First-principles data

Within r²SCAN+rVV10, the ligand transfer F* + WCl6 → Cl* + WFCl5, which hands Cl to a top Hf atom (originally bonded to 6 F) on (100) HfF4 surface (1.52 nm² cell) is found to have a Bader charge of the reacting Hf atom at the transition state of 2.89 e, a Bader charge of the reacting F atom at the transition state of -0.72 e, a Bader charge of the reacting W atom at the transition state of 2.49 e and a Bader charge of the reacting Cl atom at the transition state of -0.57 e.
Within r²SCAN+rVV10, the etch step *HfF4 + HF(g) → *HfF4-F + H (on 1 O), where F is shared with Hf (HF splitting its H-F bond) on amorphous HfO2 with 6.7 F per nm² (at a site where one Hf atom starts bonded to O at 1.96, O at 2.03, O at 2.03, F at 2.16, F at 2.18, F at 2.25, F at 2.43 Å, 1.19 nm² cell) (remark: one patch of a glass that a learned potential made; one site of one small amorphous model; the saddle covers only a later part of the step; the surface is metastable, as it has a lower form) is found to have a Bader charge of the reacting Hf atom at the transition state of 2.77 e, a Bader charge of the reacting O atom at the transition state of -1.35 e, a Bader charge of the reacting F atom at the transition state of -0.75 e and a Bader charge of the reacting H atom at the transition state of 0.67 e.